Computed values

crystal & symmetry & functional & lattice thermal conductivity at 300 K by Slack's formula [W/(m K)] \\
\hline
magnesium zinc oxide (Mg2ZnO3) & P-3m1, trigonal & Slack's formula on r²SCAN's elastic constants & 31.2 \\
SrAgSF & P4/nmm, tetragonal & Slack's formula on r²SCAN's elastic constants & 4.0 \\
Ce2H(NH2)N2 & Pm, monoclinic & Slack's formula on r²SCAN+rVV10's elastic constants & 5.4 \\